crystal, case, functional, remark, energy of the initial state relative to the neutral passivated site alone and H2O in the gas [eV], energy of the transition state relative to the neutral passivated site alone and H2O in the gas [eV], energy of the final state relative to the neutral passivated site alone and H2O in the gas [eV]
silicon dangling bond back-bonded to three silicon atoms near the interface of HfSiO4 with Si(001), "0.5 Å into the Si from interface 2, the lower (001) face of Si against HfSiO4, total charge 0, reaction: Si-F + H2O → Si-OH + HF", HSE06, one path at one site in one model; an end point may not be fully relaxed; not checked against measurements, 0.10, 0.67, 0.03
"near-interface dangling-bond defect on a Si atom bonded to three O atoms, in SiO2 on (001) silicon (model 2)", "2.6 Å into the amorphous SiO2 from interface 1, total charge 0, reaction: Si-F + H2O → Si-OH + HF", HSE06, one path at one site in one model; not checked against measurements, -0.13, 1.49, 0.65